crystal & symmetry & system & method & remark & result \\
\hline
alpha-aluminum(III) oxide & R$\bar{3}$c & Ca substitutional on Al paired with a C substitutional on Al (Ca$_\text{Al}$–C$_\text{Al}$), charge +1, spin 1/2, about C1 symmetry, nucleus: O with 4 Al at 1.87 to 2.04 Å, 2.74 Å from the atom with the most spin & r2SCAN on HSE06 geometries & a lower, rearranged state exists; in a test radical the isotropic part was over 25% off the all-electron value & isotropic hyperfine parameter a for ¹⁷O -7.80 MHz; ¹⁷O dipolar hyperfine coupling T (A∥ = a$_{iso}$ + 2T) -6.79 MHz \\
HfSiO$_{4}$ (hafnium(IV) silicate) & I4$_{1}$/amd & Mn substitutional on Hf (Mn$_\text{Hf}$), charge 0, spin 3/2, about C2v symmetry, nucleus: O with 1 Si at 1.65 Å, 1 Mn at 1.92 Å and 1 Hf at 2.37 Å, 1.92 Å from the atom with the most spin, mean of 2 alike & r2SCAN on HSE06 geometries & in a test radical the isotropic part was over 25% off the all-electron value & isotropic hyperfine parameter a for ¹⁷O 0.19 MHz; ¹⁷O dipolar hyperfine coupling T (A∥ = a$_{iso}$ + 2T) 2.62 MHz \\
monoclinic gallium sesquioxide & - & O-site vacancy paired with a Li substitutional on Ga (V$_\text{O}$–Li$_\text{Ga}$), charge +2, spin 1, on the Ga site with 4 O at a mean 1.84 Å and the O site with 3 Ga at a mean 1.91 Å, about Cs symmetry, nucleus: O with 3 Ga at 1.86 to 2.02 Å, 2.5 Å from the atom with the most spin, mean of 2 alike & HSE06 hybrid DFT & - & isotropic hyperfine parameter a for ¹⁷O -18.7 MHz; ¹⁷O dipolar hyperfine coupling T (A∥ = a$_{iso}$ + 2T) -13.5 MHz; quadrupolar coupling constant χ of oxygen-17 2.74 MHz; asymmetry parameter of the electric-field-gradient (EFG) tensor 0.13; ∫(ρ↑ − ρ↓) dV over the atom's Voronoi cell 0.154 electrons; spin-up minus spin-down s occupation in the atom's PAW sphere 0.005 electrons \\
baddeleyite (zirconium(IV) oxide) & - & Ti substitutional on Zr paired with a Ca substitutional on Zr (Ti$_\text{Zr}$–Ca$_\text{Zr}$), charge -1, spin 1/2, about C1 symmetry, nucleus: O with 3 Zr at 2.16 to 2.20 Å and 1 O at 2.17 Å, with the most spin & r2SCAN on HSE06 geometries & this charge is never the stable one; in a test radical the isotropic part was over 25% off the all-electron value & isotropic hyperfine parameter a for ¹⁷O -96.3 MHz; ¹⁷O dipolar hyperfine coupling T (A∥ = a$_{iso}$ + 2T) -89.2 MHz \\
ferroelectric orthorhombic hafnium(IV) oxide & - & H interstitial paired with an Y substitutional on Hf (H$_\text{i}$–Y$_\text{Hf}$), charge -1, spin 1/2, about C1 symmetry, nucleus: O with 2 Hf at 2.01 to 2.04 Å and 1 Y at 2.29 Å, 2.37 Å from the atom with the most spin & r2SCAN on HSE06 geometries & this charge is never the stable one; the electron may be partly the host's own; in a test radical the isotropic part was over 25% off the all-electron value & isotropic hyperfine parameter a for ¹⁷O -17.0 MHz; ¹⁷O dipolar hyperfine coupling T (A∥ = a$_{iso}$ + 2T) -6.68 MHz \\
ZnO (zinc monoxide) & - & S substitutional on O paired with a Li substitutional on Zn (S$_\text{O}$–Li$_\text{Zn}$), charge 0, spin 1/2, about Cs symmetry, nucleus: O with 1 Li at 1.88 Å and 3 Zn at 1.94 to 1.95 Å, 3.17 Å from the atom with the most spin & PBEsol on HSE06 geometries & this charge is never the stable one & isotropic hyperfine parameter a for ¹⁷O -6.08 MHz; ¹⁷O dipolar hyperfine coupling T (A∥ = a$_{iso}$ + 2T) -8.66 MHz; quadrupolar coupling constant χ of oxygen-17 3.01 MHz; ∫(ρ↑ − ρ↓) dV over the atom's Voronoi cell 0.054 electrons \\
HfZrO4 & Pc & Al on Hf's site next to Y on Hf's site, polar orthorhombic phase, Hf and Zr in alternate (001) planes, charge -1, spin 1/2, about C1 symmetry, nucleus: O with 1 Al at 1.99 Å, 1 Hf at 2.06 Å, 1 Zr at 2.21 Å and 1 O at 2.29 Å, 2.29 Å from the atom with the most spin & HSE06 hybrid DFT & this charge is never the stable one & isotropic hyperfine parameter a for ¹⁷O -51.9 MHz; ¹⁷O dipolar hyperfine coupling T (A∥ = a$_{iso}$ + 2T) -40.9 MHz; quadrupolar coupling constant χ of oxygen-17 -3.03 MHz; asymmetry parameter of the electric-field-gradient (EFG) tensor 0.31; ∫(ρ↑ − ρ↓) dV over the atom's Voronoi cell 0.246 electrons; spin-up minus spin-down s occupation in the atom's PAW sphere 0.008 electrons \\
rutile (titanium(IV) oxide) & - & Tc substitutional on Ti (Tc$_\text{Ti}$), charge +2, spin 1/2, about C2 symmetry, nucleus: O with 3 Ti at 1.93 to 1.97 Å, 5.45 Å from the atom with the most spin, mean of 4 alike & r2SCAN on HSE06 geometries & in a test radical the isotropic part was over 25% off the all-electron value & isotropic hyperfine parameter a for ¹⁷O -2.00 MHz; ¹⁷O dipolar hyperfine coupling T (A∥ = a$_{iso}$ + 2T) -0.08 MHz \\
zircon-type ZrSiO$_{4}$ & - & Y substitutional on Zr paired with a N substitutional on O (Y$_\text{Zr}$–N$_\text{O}$), charge 0, spin 1, about Cs symmetry, nucleus: O with 1 Si at 1.58 Å, 1 Zr at 2.16 Å and 1 Y at 2.38 Å, 2.61 Å from the atom with the most spin & r2SCAN on HSE06 geometries & in a test radical the isotropic part was over 25% off the all-electron value & isotropic hyperfine parameter a for ¹⁷O -3.86 MHz; ¹⁷O dipolar hyperfine coupling T (A∥ = a$_{iso}$ + 2T) -3.28 MHz \\
cubic Y2O3 & Ia-3 & Sn on Y's site, charge -2, spin 1/2, on the Y site with 6 O at a mean 2.28 Å, about C3 symmetry, nucleus: O with 4 Y at 2.25 to 2.32 Å, 5.57 Å from the atom with the most spin, mean of 3 alike & DD-PBE0 on HSE06 geometries & this charge is never the stable one & isotropic hyperfine parameter a for ¹⁷O -2.21 MHz; ¹⁷O dipolar hyperfine coupling T (A∥ = a$_{iso}$ + 2T) -0.41 MHz; quadrupolar coupling constant χ of oxygen-17 -0.91 MHz; ∫(ρ↑ − ρ↓) dV over the atom's Voronoi cell 0.003 electrons \\
α-quartz GeO2 & P3121 & Y on Ge's site, charge +1, spin 1, about C1 symmetry, nucleus: O with 1 Ge at 1.71 Å and 1 Y at 2.07 Å, 2.78 Å from the atom with the most spin & DD-PBE0 on HSE06 geometries & a lower, rearranged state exists; the ground state is unsure & isotropic hyperfine parameter a for ¹⁷O -8.71 MHz; ¹⁷O dipolar hyperfine coupling T (A∥ = a$_{iso}$ + 2T) -2.42 MHz; quadrupolar coupling constant χ of oxygen-17 -5.89 MHz; ∫(ρ↑ − ρ↓) dV over the atom's Voronoi cell 0.026 electrons \\
MgO (magnesium monoxide) & - & Cr substitutional on Mg (Cr$_\text{Mg}$), charge +1, spin 3/2, about Oh symmetry, nucleus: O with 1 Cr at 2.02 Å and 5 Mg at 2.12 to 2.21 Å, 2.02 Å from the atom with the most spin, mean of 6 alike & r2SCAN on HSE06 geometries & in a test radical the isotropic part was over 25% off the all-electron value & isotropic hyperfine parameter a for ¹⁷O -0.77 MHz; ¹⁷O dipolar hyperfine coupling T (A∥ = a$_{iso}$ + 2T) 1.46 MHz \\
alpha-quartz silicon(IV) oxide & P3$_{2}$21 & Cd substitutional on Si (Cd$_\text{Si}$), charge +2, spin 2, about C2 symmetry, nucleus: O with 1 Si at 1.68 Å and 1 Cd at 2.13 Å, with the most spin, mean of 4 alike & r2SCAN on HSE06 geometries & a lower, rearranged state exists; the ground state is unsure; in a test radical the isotropic part was over 25% off the all-electron value & isotropic hyperfine parameter a for ¹⁷O -23.5 MHz; ¹⁷O dipolar hyperfine coupling T (A∥ = a$_{iso}$ + 2T) -29.6 MHz \\
cassiterite (tin(IV) oxide) & - & Ag substitutional on Sn (Ag$_\text{Sn}$), charge 0, spin 1/2, about C2h symmetry, nucleus: O with 1 Ag at 2.03 Å and 2 Sn at 2.07 to 2.09 Å, 2.03 Å from the atom with the most spin, mean of 2 alike & DD-PBE0 on HSE06 geometries & - & isotropic hyperfine parameter a for ¹⁷O -14.6 MHz; ¹⁷O dipolar hyperfine coupling T (A∥ = a$_{iso}$ + 2T) -6.65 MHz; quadrupolar coupling constant χ of oxygen-17 9.39 MHz; ∫(ρ↑ − ρ↓) dV over the atom's Voronoi cell 0.036 electrons \\